When NbAu4 (I4/m) is calculated with r²SCAN, the volume per atom is 17.4 A^3/atom.